Computed values

| Crystal | Case | Functional | Remark | Result |
|---|---|---|---|---|
| dissociation of adsorbed SiHOH into adsorbed SiOH and H on Mo(110) | - | harmonic transition-state theory on rev-vdW-DF2 | this method missed its lab check on barriers | log10 of the forward rate constant in s⁻¹ (200 °C) 12.9; log10 of the forward rate constant in s⁻¹ (300 °C) 12.9; log10 of the forward rate constant in s⁻¹ (400 °C) 12.9; log10 of the backward rate constant in s⁻¹ (300 °C, per site at unit coverages) 9.4 |
| CH<sub>3</sub>OH* → CH<sub>3</sub>* + OH* on Ir(111) | - | harmonic transition-state theory on r2SCAN+rVV10//rev-vdW-DF2 | the same calculation in rev-vdW-DF2 missed its lab check on barriers | log10 of the forward rate constant in s⁻¹ (200 °C) -10.3; log10 of the forward rate constant in s⁻¹ (300 °C) -6.2; log10 of the forward rate constant in s⁻¹ (400 °C) -3.2; log10 of the backward rate constant in s⁻¹ (300 °C, per site at unit coverages) -7.9; log10 of the reaction probability per collision from the gas (300 °C) -15.1 |
| the reaction CH3C* + O* → CH2C* + OH* on Rh(211) | - | harmonic transition-state theory on optB88-vdW//rev-vdW-DF2 | the same calculation in rev-vdW-DF2 missed its lab check on barriers | log10 of the forward rate constant in s⁻¹ (200 °C, per site at unit coverages) 4.7; log10 of the forward rate constant in s⁻¹ (300 °C, per site at unit coverages) 6.0; log10 of the forward rate constant in s⁻¹ (400 °C, per site at unit coverages) 7.0; log10 of the backward rate constant in s⁻¹ (300 °C, per site at unit coverages) 5.2 |
| reaction Co(CH3NC(CH3)NCH2)* → Co* + CH3NC(CH3)NCH2* on Co/Si-terminated CoSi(100) precovered with 6.8 SiCl per nm² | 1.17 nm² surface supercell | harmonic transition-state theory on rev-vdW-DF2 | this method missed its lab check on clean surfaces' barriers; the layer has a lower arrangement that the search missed; the saddle has no imaginary mode on a rigid slab; the layer rearranges into a lower form than its reference | log10 of the forward rate constant in s⁻¹ (200 °C) 10.5; log10 of the forward rate constant in s⁻¹ (300 °C) 10.8; log10 of the forward rate constant in s⁻¹ (400 °C) 11.1 |
| dissociation step CH<sub>3</sub>NH<sub>2</sub>(ad) → CH<sub>3</sub>(ad) + NH<sub>2</sub>(ad) on β-Mo<sub>2</sub>N(001) with mixed Mo/N termination | - | harmonic transition-state theory on optB88-vdW//rev-vdW-DF2 | the same calculation in rev-vdW-DF2 missed its lab check on barriers | log10 of the forward rate constant in s⁻¹ (200 °C) -7.6; log10 of the forward rate constant in s⁻¹ (300 °C) -3.9; log10 of the forward rate constant in s⁻¹ (400 °C) -1.3; log10 of the backward rate constant in s⁻¹ (300 °C, per site at unit coverages) -8.6; log10 of the reaction probability per collision from the gas (300 °C) -8.1 |
| the reaction CH3C(C)CCH2* → CH3C(C)CCH* + H* on Ru(0001) | - | harmonic transition-state theory on optB88-vdW//rev-vdW-DF2 | the same calculation in rev-vdW-DF2 missed its lab check on barriers | log10 of the forward rate constant in s⁻¹ (200 °C) 9.3; log10 of the forward rate constant in s⁻¹ (300 °C) 10.0; log10 of the forward rate constant in s⁻¹ (400 °C) 10.5; log10 of the backward rate constant in s⁻¹ (300 °C, per site at unit coverages) 7.0 |
| splitting of Al(CH<sub>3</sub>)<sub>2</sub>Cl* into Al(CH<sub>3</sub>)Cl* + CH<sub>3</sub>* on the mixed aluminum/rhodium-terminated RhAl(110) surface | - | harmonic transition-state theory on rev-vdW-DF2 | this method missed its lab check on barriers | log10 of the forward rate constant in s⁻¹ (200 °C) 12.8; log10 of the forward rate constant in s⁻¹ (300 °C) 12.7; log10 of the forward rate constant in s⁻¹ (400 °C) 12.7; log10 of the backward rate constant in s⁻¹ (300 °C, per site at unit coverages) 10.7; log10 of the reaction probability per collision from the gas (300 °C) 0.0 |
| the reaction CH3NCH* → CH3N* + CH* on Mo/Si-terminated tetragonal MoSi2(110) | - | harmonic transition-state theory on RPBE//rev-vdW-DF2 | - | log10 of the forward rate constant in s⁻¹ (200 °C) 0.8; log10 of the forward rate constant in s⁻¹ (300 °C) 3.0; log10 of the forward rate constant in s⁻¹ (400 °C) 4.6; log10 of the backward rate constant in s⁻¹ (300 °C, per site at unit coverages) -6.6 |
| the reaction SiH2N(C(CH3)(NCH(CH3)2))(CH(CH3)2)* → iPr-amd* + SiH2* on Ni-terminated δ-Ni2Si(100) (axes b < a < c) | iPr-amd: N,N'-diisopropylacetamidinate | harmonic transition-state theory on r2SCAN+rVV10//rev-vdW-DF2 | the same calculation in rev-vdW-DF2 missed its lab check on barriers | log10 of the forward rate constant in s⁻¹ (200 °C) 5.7; log10 of the forward rate constant in s⁻¹ (300 °C) 6.9; log10 of the forward rate constant in s⁻¹ (400 °C) 7.7; log10 of the backward rate constant in s⁻¹ (300 °C, per site at unit coverages) 8.1 |